First-principles data

According to PBE+D3(BJ), Ga₅Al₃Se₈ (space group P3m1, No. 156) has a lattice parameter a of 3.760 angstrom, a lattice parameter c of 32.06 angstrom, a mass density of 4.490 g/cm^3, a mean nearest-neighbour distance of 2.468 angstrom, a minimum first-shell coordination distance d_min of Ga of 2.450 angstrom and a first-shell Ga bond distance (max.) of 2.496 angstrom. According to rev-vdW-DF2, Ge₂SbAlSe₅ (space group P3m1, No. 156) (under biaxial strain of -0.8% in the (0001) plane) has a lattice parameter a of 3.878 angstrom, a lattice parameter c of 16.00 angstrom, a mass density of 5.488 g/cm^3, a mean nearest-neighbour distance of 2.703 angstrom, a minimum first-shell coordination distance d_min of Ge of 2.736 angstrom and a first-shell Ge bond distance (max.) of 2.857 angstrom. According to PBE+U, Pt₂HgV₂O₈ (space group Fddd, No. 70) has a lattice parameter a of 7.229 angstrom, a unit cell dimension b of 12.39 angstrom and a lattice parameter c of 16.83 angstrom. According to DFT-r2SCAN, GaAl5P3As3 (space group P3m1) (at 1 GPa) has a lattice parameter a of 3.926 angstrom, a lattice parameter c of 19.24 angstrom, a mass density of 3.378 g/cm^3, a mean nearest-neighbour distance of 2.387 angstrom, a minimum first-shell coordination distance d_min of Al of 2.360 angstrom and a first-shell Al bond distance (max.) of 2.445 angstrom.